Computed values

When L12 TaRh3 (space group Pm-3m) is calculated with OFR2 (remark: doubtful: it includes the strain energy of another functional's geometry), the formation energy is -0.61 eV per atom.

When CaCdSi₂O₆ (space group No. 123) (2/2 superlattice) is calculated with GGA-PBEsol, the formation energy is -2.43 eV per atom.

When Pd₅Sn (space group No. 65) is calculated with rMS-RPBEl (remark: doubtful: it includes the strain energy of another functional's geometry), the formation energy is -0.37 eV per atom.

We ran PET-MAD-S 1.6 (machine-learned potential) on BaTiS₃ (space group No. 221) and found that its formation energy is -1.96 eV per atom.

When Cd3MgSe2S2 (space group R3m) (2 + 2 superlattice) is calculated with HSE, the formation energy is -0.92 eV per atom.

Experiment gives Ta2Si (I4/mcm) a formation enthalpy of -30 kcal/mol, or -0.434 eV/atom (298 K). We ran HSE on Ta₂Si (space group No. 140) and found that its formation energy is -0.67 eV per atom.

When Rb₂InGaAs₂H₂ (space group No. 156) (2/2 superlattice) is calculated with MS0 (remark: doubtful: it includes the strain energy of another functional's geometry), the formation energy is -0.41 eV per atom.

We ran HSE on tetragonal scheelite BiVO₄ and found that its formation energy is -2.00 eV per atom.

When Pd2AlCu (space group P4/mmm) (1 + 1 superlattice) is calculated with SG4, the formation energy is -0.63 eV per atom.

When La₂AlFeO₆ (space group No. 225) (1/1 superlattice) is calculated with r²SCAN (remark: doubtful: it includes the strain energy of another functional's geometry), the formation energy is -3.11 eV per atom.

When a 2D sheet of Ni₃GaTe₂ is calculated with r2SCAN+rVV10, the formation energy is -0.25 eV per atom.

We ran GGA-PBEsol on Mo₂FeCoIr₄ (space group No. 47) (2/2 superlattice) and found that its formation energy is -0.20 eV per atom.

We ran MACE-MPA-0 (machine-learned potential) on CoNiSn (space group No. 63) and found that its formation energy is -0.01 eV per atom.

We ran GGA-PBEsol on LaIrPdSb₂ (space group No. 129) and found that its formation energy is -0.84 eV per atom.

As measured, AuSn4 (η, Aea2) has a formation enthalpy of -38.7 kJ/mol (273 K). When eta-AuSn₄ (space group No. 68) is calculated with AM05 (remark: doubtful: it includes the strain energy of another functional's geometry), the formation energy is -0.09 eV per atom.

We ran HSE on AgIn (space group No. 62) and found that its formation energy is -0.04 eV per atom.

In the lab, AgGaS2 (I-42d) shows a formation enthalpy of -302.8 kJ/mol (298 K, EMF). When chalcopyrite AgGaS2 (space group I-42d) is calculated with WC (remark: doubtful: it includes the strain energy of another functional's geometry), the formation energy is -0.52 eV per atom.

When TiVB₂ (space group No. 38) (1/1 superlattice) is calculated with r²SCAN, the formation energy is -0.89 eV per atom.

When CuAl5 (space group P4/mmm) is calculated with HSE (remark: doubtful: it includes the strain energy of another functional's geometry), the formation energy is -0.05 eV per atom.

We ran r2SCAN+SOC on Ca₄Cu₃Ag₃Ga₂ (space group No. 166) (1/1 superlattice) (remark: doubtful: it includes the strain energy of another functional's geometry) and found that its formation energy is -0.26 eV per atom.

We ran PET-MAD-S 1.6 (machine-learned potential) on BaAgS₂ (space group No. 63) and found that its formation energy is -1.24 eV per atom.

When Sc₂AlGaN₄ (space group No. 6) (1/1 superlattice) is calculated with r²SCAN, the formation energy is -1.50 eV per atom.

We ran RPA@PBEsol on Mn₂FeNi (space group No. 65) (remark: doubtful: it includes the strain energy of another functional's geometry) and found that its formation energy is 0.10 eV per atom.

We ran r2SCAN+D3(BJ) on WNbSe₄ (space group No. 187) and found that its formation energy is -0.78 eV per atom.